SiO2/4H-SiC (polar faces, model 4), C atom (bonded to 1 C at 1.57 Å and 3 Si at 1.94 to 1.95 Å; 1.7 Å from the defect's centre; 3.2 Å into the 4H-SiC from the interface at the C face (000-1) of 4H-SiC) at a Si vacancy (charge +1; spin moment 1 μB; 3.9 Å into the 4H-SiC from the interface at the C face (000-1) of 4H-SiC) in a stack | HSE06 (remark: one small model of the interface; atoms move off their sites) | intrinsic-atomic-orbital (IAO) charge of C (ground state): -0.74 e
NH adsorbed on bare Ge(100), with buckled dimers (p(2×2)), coverage 0.78 per nm², intact | ωB97M-V//r2SCAN+rVV10 (remark: the same calculation in r2SCAN+rVV10 missed its lab check; at best metastable, as a reacted form is lower in r2SCAN+rVV10) | adsorption energy (negative if bound): -3.83 eV
gaseous Ir(C5Me5), name: (pentamethylcyclopentadienyl)iridium | PBE0-D3(BJ)//ωB97X-D3(BJ) (remark: not checked against measurements) | anion vertical detachment energy: 0.95 eV
slab model of the monoclinic HfO2 (011) surface (P21/c, free-standing, 8 cation layers), with 3 NH3 taken up on each face per 37 Å² cell | r2SCAN+rVV10 (remark: not checked against measurements; sensitive to the arrangement of H) | mean bond length of NH2 bound to 1 cation (at the face with the lower vacuum level): 2.18 Å | mean Bader charge of NH2 bound to 1 cation (at the face with the lower vacuum level): -0.67 e | mean bond length of NH3 bound to 1 cation (at the face with the lower vacuum level): 2.39 Å | mean Bader charge of NH3 bound to 1 cation (at the face with the lower vacuum level): 0.03 e | mean bond length of O bound to 3 cations (at the face with the lower vacuum level): 2.10 Å | mean Bader charge of O bound to 3 cations (at the face with the lower vacuum level): -1.31 e
reaction Mo(acac)3* + H* → Mo(acac)2* + Hacac* on Mo(110), Hacac: acetylacetone (enol), acac: acetylacetonate | optB88-vdW//rev-vdW-DF2 (remark: this method puts whole depositions too far uphill) | reaction energy (each species adsorbed separately): 0.39 eV
gas-phase dissociative ionization e⁻ + HfCpF3 → HfCpF2⁺ + F + 2 e⁻ | B2GP-PLYP-D3(BJ)//ωB97X-D3(BJ) (remark: not checked against measurements) | thermochemical threshold energy at 0 K: 13.47 eV
CsCl-type NiAl bicrystal with Cl-for-Al substitution at its Σ5 (210)[001] symmetric tilt boundary, 1.36 solute atoms per nm² | LAK + Landauer transport (remark: the same calculation in r2SCAN missed its lab check on pure metals' clean boundaries; may not be converged) | specific resistance added to the clean boundary's: 0.102 fΩ m² | specific resistance: 0.953 fΩ m² | mean electron reflection probability: 49.1 % | Landauer conductance per area: 0.5156 ×10¹⁵ S/m²
S-decorated O vacancy near the interface of amorphous Al2O3 on amorphous InGaZn4O7, 0.1 Å into the amorphous Al2O3 from interface 1 | HSE06 (remark: one site in one model) | net spin moment (charge state +1): 1 μB | length of the S atom's shortest bond, to Zn (charge state +1): 2.276 Å | intrinsic atomic orbital (IAO) charge of the S atom (charge state +1): -0.43 e | largest Hirshfeld spin of one atom, on S (charge state +1): 0.65 μB
unsupported 5-cation-layer ZrO2 (101) slab cleaved from the tetragonal P42/nmc phase, indexed on a 3.6 × 3.6 × 5.2 Å cell, with 5 H2O taken up on each face per 45 Å² cell | r2SCAN+rVV10 (remark: not checked against measurements; some molecules are loosely bound and turn easily; sensitive to the arrangement of H) | mean bond length of O bound to 3 cations (at the face with the higher vacuum level): 2.09 Å | mean Bader charge of O bound to 3 cations (at the face with the higher vacuum level): -1.29 e | mean bond length of O bound to 4 cations (at the face with the higher vacuum level): 2.25 Å | mean Bader charge of O bound to 4 cations (at the face with the higher vacuum level): -1.33 e | mean bond length of OH bound to 1 cation (at the face with the higher vacuum level): 2.13 Å | mean Bader charge of OH bound to 1 cation (at the face with the higher vacuum level): -0.69 e
HfCp(NMe2)3 adsorbed on chlorinated rutile TiO2(110), with 2.6 terminal Cl and 2.6 bridging Cl per nm², coverage 0.87 per nm², intact | r2SCAN+rVV10 (remark: the gap nearly closes, so it's sensitive to the cell and method) | deformation energy of the surface: 0.22 eV | deformation energy of the adsorbate: 0.15 eV | interaction energy of the deformed adsorbate and surface: -1.68 eV | nonlocal dispersion term of the adsorption energy: -0.81 eV
Si, C interstitial defect complexed with a C interstitial defect, charge -1, C2h symmetry, local vibrational mode: the highest of 5, shared by the defect's C and C | r2SCAN | isotope shift of the harmonic wavenumber (¹³C in place of ¹²C at both of the defect's C): -39.8 cm-1 | isotope shift of the harmonic wavenumber (³⁰Si in place of ²⁸Si at a Si 1.76 Å from the defect's C): -2.3 cm-1
gas-phase dissociation SiH3(OPh)⁺ → SiH2(OPh) + H⁺ | ωB97M-V//ωB97X-D3(BJ) (remark: not checked against measurements) | dissociation energy at 0 K: 9.21 eV
bare (0001)-oriented ruthenium surface, C atom (bonded to 3 H and C) of intact adsorbed BuSH, coverage 0.99 per nm² | r2SCAN+rVV10 (remark: at best metastable, as a reacted form is lower) | bond length C-H: 1.09 Å | bond length C-C: 1.52 Å | height above the adsorbate-free surface's top heavy atom: 4.1 Å
acetylacetone (enol) adsorbed on Si0.5Ge0.5(100)-(2×1), with one Cl on each dimer atom, coverage 0.82 per nm², intact | r2SCAN+rVV10 (remark: one random arrangement of the alloy) | shortest nonbonded distance from adsorbate C to surface Cl: 3.19 Å
an isolated pair of neutral H and B atoms, lowest electronic state found, relative to the separate atoms | scalar-relativistic ωB97M-V (remark: not checked against measurements) | interaction energy (0.25 Å apart): 112.0 eV | interaction energy (0.3 Å apart): 80.10 eV | interaction energy (0.35 Å apart): 58.20 eV | interaction energy (0.4 Å apart): 42.48 eV | interaction energy (0.45 Å apart): 30.91 eV | interaction energy (0.5 Å apart): 22.27 eV
bcc W(110) with an ordered adlayer of one H atom per primitive surface cell, primitive surface cell | PBEsol + spin-orbit coupling + Boltzmann transport (remark: the same calculation in r2SCAN missed its lab check; the layer's order was imposed; the layer has no moiré or disorder to scatter from) | diffuseness 1 - p of electron scattering (share of drift momentum lost, 0 if specular): 0.044 | added resistivity times thickness per surface of a thick film (averaged over current directions): 0.70 μΩ cm nm | added resistivity times thickness per surface of a thick film (current along [001]): 0.28 μΩ cm nm | added resistivity times thickness per surface of a thick film (current along [1-10]): 1.13 μΩ cm nm
gas-phase dissociative electron attachment e⁻ + AlMe3(OMe2) → AlMe3⁻ + Me2O | B2GP-PLYP-D3(BJ)//ωB97X-D3(BJ) (remark: not checked against measurements) | thermochemical threshold energy at 0 K: 0.96 eV
amorphous phase of In-Ga-Zn-O with 1:1:2 cation stoichiometry, Ga atom (bonded to 4 O; 2.60 Å from the defect) at interstitial H (charge -1; as a hydroxyl; nearest metals Zn at 2.6 Å, Zn at 2.6 Å, Ga at 2.6 Å, Ga at 2.6 Å and In at 2.9 Å) | HSE06 on r2SCAN geometries (remark: such values missed their lab check; a learned potential made the glass; metals trap two of the electrons, and in HSE06 such forms are almost never as stable as charge +1; includes a lasting rearrangement of the glass) | quadrupole coupling C_Q of ⁷¹Ga: 20.4 MHz
the gas-phase dissociative ionization e⁻ + NMe2Pr → CH2NMe2⁺ + C2H5 + 2 e⁻, parent molecule: N,N-dimethylpropylamine | B2GP-PLYP-D3(BJ)//ωB97X-D3(BJ) (remark: this method's mean absolute error is over its lab check's limit) | thermochemical threshold energy at 0 K: 8.72 eV
layered hexagonal (held flat) Ga0.75Sc0.25N with Gd on 16.7% of the cation sites, stress-free, one quasi-random Ga28Sc12Gd8N48 cell | r2SCAN+rVV10 | mean Bader charge of Ga: 1.63 e | mean Bader charge of Gd: 1.88 e | mean Bader charge of Sc: 1.90 e | mean Bader charge of N: -1.74 e
underdense amorphous InGaZnO4 of density 4.75 g/cm³, O atom (bonded to 2 In and 1 Ga; 2.75 Å from the defect) at interstitial H (charge -1; as H on metal; nearest metals In at 1.8 Å, Ga at 2.7 Å, Zn at 2.8 Å, Ga at 3.1 Å and In at 3.3 Å) | r2SCAN (remark: such values missed their lab check; a learned potential made the glass; usually not the lowest form at this charge) | quadrupole coupling C_Q of ¹⁷O: 4.87 MHz | field-gradient asymmetry η: 0.81
amorphous phase of In-Ga-Zn-O with 2:1:2 cation stoichiometry, O atom (bonded to 2 In and 1 Ga at 1.82 to 2.11 Å), defect-free, quenched sample 2 | LAK on r2SCAN geometries (remark: such values missed their lab check; a learned potential made the glass) | quadrupole coupling C_Q of ¹⁷O: 4.72 MHz
gaseous Bi(vinyl)2, name: divinylbismuth | ωB97X-D3(BJ) | Bi-C distance (center to ligand): 2.197 Å | C-Bi-C angle: 94 degrees
sublimation Al2(OtBu)6(s) → Al2(OtBu)6(g), molecular crystal, space group P-1, 1 formula unit per primitive cell, hypothetical packing copied from the In analogue, an ordered model of a disordered crystal | rev-vdW-DF2 (remark: this method missed its lab check on differences between like compounds; probably too high, as the crystal has no thermal expansion or disorder) | sublimation entropy at 298 K and 1 bar: 261 J/(mol K)
amorphous SiO2 with a methylated surface, used as a model of SiOCH, having 2.8 Si-CH3 and 1.4 OH per square nanometer, reaction C8H18O3P* + H2 → OctPO3H2 + H* at a full inhibitor layer of octylphosphonic acid (bound by OctPO3H2 + OH* → PC8H18O3* + H2O; 0.7 per nm²), 1.45 nm² cell, gas at 10 Pa | transition-state theory on rev-vdW-DF2//r2SCAN+rVV10 (remark: r2SCAN+rVV10 missed its lab check on layers' densities and losses; crowded by its periodic images; one patch of a glass that a learned potential made; the slab may have a lower form) | log10 of the net rate per site in s⁻¹, ignoring competing reactions (150 °C): -14.2 | log10 of the net rate per site in s⁻¹, ignoring competing reactions (250 °C): -10.9 | log10 of the net rate per site in s⁻¹, ignoring competing reactions (350 °C): -8.7 | log10 of the net rate per site in s⁻¹, ignoring competing reactions (450 °C): -7.1
conversion of aqueous [Ru(H2O)6]²⁺ to [Ru(C2H2N3)(H2O)5]⁺ by uptake of C2H2N3⁻ and loss of H2O, ligand, in any protonation state: 1,2,4-triazole | PBE0-D3(BJ)/SMD//B3LYP-D4 with 12 explicit outer waters (remark: the same calculation in ωB97M-V/SMD missed its lab check; the method's mean absolute error on like measurements is 2.2 log units; a structure keeps a stray imaginary mode) | log10 of the binding constant at 25 °C: 14.3
N2 adsorbed on a β-Si3N4(0001) surface terminated with 6.0 OH nm⁻² and 6.0 NH nm⁻², coverage 0.67 per nm², intact | rev-vdW-DF2//r2SCAN+rVV10 (remark: not checked against measurements; the surface is metastable, as it has a lower form) | adsorption energy (negative if bound): -0.13 eV
bare (111)-oriented aluminum surface, Zn atom (in C2H5Zn; bonded to C, and to 3 Al of the surface) of reacted ZnEt2 (split into C2H5Zn (on Al) and C2H5 (on Al)), coverage 0.91 per nm² | RPBE ΔSCF on r2SCAN+rVV10 geometries (remark: its lab check passed, but had no case like this; its calibration, in a metal, may not carry over; other products may be lower) | core-level Zn 2p3/2 binding energy (from the Fermi level, calibrated to one measured line): 1021.41 eV
first-order saddle point on the gas-phase protolysis pathway from SiH3N(CH3)2 + HI to SiH3I + HN(CH3)2, singlet path, step 2 of 2 | ωB97X-D3(BJ) | magnitude of the imaginary frequency: 216 cm-1 | total Hirshfeld charge on the first reactant's atoms: 0.20 e
bare Cu(111), reaction [CH3O3S]* + Ru(EtCp)2 → EtCp* + [CH3O3S]Ru(EtCp) (Ru(EtCp)2 = bis(ethylcyclopentadienyl)ruthenium) at a full inhibitor layer of methanesulfonic acid (bound by MeSO3H → CH3SO3* + ½ H2; 5.4 per nm²), 1.48 nm² cell | rev-vdW-DF2//r2SCAN+rVV10 (remark: not checked against measurements; a higher saddle may lie on the way; a surface atom is drawn up, over an unknown barrier; an inhibitor lifts off the surface, over an unknown barrier; from a constrained structure, not a true saddle; the reference layer relaxed to a lower form; the true top may be higher) | transition-state energy (relative to the separated reactants): 3.22 eV | activation barrier (from the adsorbed state): 3.81 eV
tetragonal Ba4Hf3O10 (space group I4/mmm) | DD-PBE0 on r2SCAN+rVV10 geometries | theoretical band gap: 5.6 eV
clean InN(10-10), reaction B(C2H5)3(g) → B(C2H5)2* + C2H5* (dissociative adsorption; B(C2H5)2 goes to the N atom and C2H5 to the In atom) at two bonded surface atoms (bare In and bare N), 1.61 nm² cell | transition-state theory on r2SCAN+rVV10 (remark: this method missed its lab check on barriers) | log10 of the rate constant of crossing the barrier in s⁻¹ (from the adsorbed state, 400 °C): 10.2 | log10 of the rate constant of crossing the barrier in s⁻¹ (from the adsorbed state, 550 °C): 10.7 | log10 of the rate constant of crossing the barrier in s⁻¹ (from the adsorbed state, 700 °C): 11.0